First-principles data

When CaS₂ (calcium sulfide) (#140) is calculated with DFT (LDA), the effective mass of electrons is 0.58 m0. We ran DFT-PBEsol on Cd₂Zn₃S₂Te₃ (#160) (+1.6% biaxial strain in the (0001) plane) and found that its atomic volume is 27.1 Å3/atom. When CsMgSb (P4/nmm) is calculated with PET-OMAD-S (machine-learned potential), the incompressibility is 19 GPa. We ran DFT-HSE06 on Li₃Ga intermetallic (#225) (-1.2% biaxial strain in the (110) plane) (remark: without LO-TO splitting) and found that its top zone-centre optical mode is 400 cm^-1. When MoP₂ (molybdenum phosphide) (#12) is calculated with SevenNet-l3i5 (machine-learned potential), the atomic volume is 14.9 Å3/atom. We ran DFT-r2SCAN on CaMg₃Se₄ (calcium magnesium selenide) (#8) (-2.4% uniaxial strain along [010]) and found that its atomic volume is 28.2 Å3/atom. When Cu₃MoAs₂ (copper molybdenum arsenide) (#115) is calculated with PET-OMat-S (machine-learned potential), the formation energy is 0.04 eV atom⁻¹. We ran DFT-HSE06 on LiAg₄Cl₅ (lithium silver chloride) (#87) and found that its calculated minimum direct energy gap is 3.523 eV and its mh* (harmonic average over directions) is 1.093 m0. When α-Ti (+1% uniaxial strain along [11-20], other dimensions held) is calculated with MACE-MPA-0 (machine-learned potential), the energy relative to the unstrained structure is 1.025 meV per atom and the axial stress under uniaxial loading (tensile positive) is 1.888 GPa. We ran r2SCAN+D3(BJ)-ATM on BaSn₂O₃ (barium tin oxide) (#15) (+1.5% shear strain between [001] and [010]) and found that its direction-averaged optical dielectric constant is 5.400 and its direction-averaged n(0) is 2.324. When Cs₃Cu₃As₂ (cesium copper arsenide) (#166) is calculated with DFT-r2SCAN, the ρ_calc is 5.033 g/cc, the average nearest-neighbour interatomic distance is 2.871 Å, the unit cell dimension a is 6.330 Å, the lattice parameter c is 21.09 Å and the average nearest-neighbor distance around Cs (CN = 14) is 3.844 Å. We ran DFT-HSE06 on Ti2In2N (R-3m) and found that its atomic volume is 16.3 Å3/atom.